First-principles data

compound, system, method, remark, "maximum recoil energy Er,max of N slab atoms [eV]", "maximum recoil energy Er,max of F slab atoms [eV]", "maximum recoil energy Er,max of H slab atoms [eV]"
"Si3N4 (amorphous, with F and NH, rearranged)", "one impact of a neutral 50 eV Ar atom, incident at 55° from the normal, on a line that passes 0.90 Å from H 0.7 Å above the top and 0.89 Å from N at the top, slab at 0 K", r2SCAN molecular dynamics, "one trajectory, not a mean; a learned potential made the glass", 11.81, 3.10, 2.32